Task: estimate the PET-OMat-S (machine-learned potential) result for YNbSi (P4/nmm).
Answer: ΔEf -0.65 eV atom⁻¹

Q: What does HSE12s give for S on the Cl site (S_{Cl}) in Sn2F3Cl (P213) (on 1 of 4 sublattice sites)?
A: The calculated largest spacing between adjacent energy levels near the Fermi level is 3.406 eV, the calculated highest occupied to lowest unoccupied eigenvalue gap is 0.000 eV, the net magnetic moment of the simulation cell (spin only) is 1 Bohr magnetons and the largest atomic spin magnetic moment is 0.493 Bohr magnetons.

Task: estimate the r²SCAN+rVV10 result for Ga on the Zn site (Ga_{Zn}) (site 1 of 5) in zeta-Zn13Fe (dopant: Ga, 7.69%).
Answer: near-Fermi-level density of states (DOS, window half-width ≈ 0.4 eV) 0.251 states/eV per atom

Task: estimate the DFT-PBEsol result for a neutral Au-site vacancy (V_{Au}) (next to 3 Au, 4 Rh and 7 Zn) in Zn4Au3Rh2 (P-3m1) (supercell of 36 atoms).
Answer: near-Fermi-level density of states (DOS, window half-width ≈ 0.4 eV) 0.279 states/eV per atom

Q: What does hybrid DFT (HSE06) give for the (001) face of ThNa2K2O4 (C2/m) (slab thickness = 14.2 Å)?
A: The electron affinity is 0.78 eV.

Task: estimate the PBEsol+DMFT result for the (010) face of Sn2VBaF8 (P-1) (slab thickness = 16.5 Å).
Answer: largest persistent d-electron local moment in the paramagnet 2.971 Bohr magnetons and largest instantaneous d-shell magnetic moment 3.006 Bohr magnetons

Q: What does DFT (r2SCAN) give for a neutral Ru-site vacancy (V_{Ru}) in RuNb5 (P4/mmm) (supercell of 24 atoms)?
A: The near-Fermi-level density of states (DOS, window half-width ≈ 0.4 eV) is 0.952 states/eV per atom.

Task: estimate the hybrid DFT (HSE06) result for the (100) face of BiInAg (Immm) (slab thickness = 4.2 Å) (remark: doubtful: it includes the strain energy of another functional's geometry).
Answer: surface energy γ 0.48 J m-2

Q: What does r²SCAN+D3(BJ) give for ReW2S6 (Cm)?
A: The near-Fermi-level density of states (DOS, window half-width ≈ 0.2 eV) is 0.500 states/eV per atom.

Task: estimate the r²SCAN+rVV10 result for K3Na3Pt3SbTe5 (Cm) (close pair) (remark: doubtful: it includes the strain energy of another functional's geometry).
Answer: energy change ΔE on forming the pair from isolated defects -0.100 eV

Q: What does r²SCAN+SOC give for the (010) face of AlAu4 (Cmmm) (slab thickness = 14.6 Å)?
A: The surface energy γ is 1.07 J m-2.

Task: estimate the DFT (r2SCAN) result for Co2MoTi3 (Cmmm).
Answer: ΔEf -0.30 eV atom⁻¹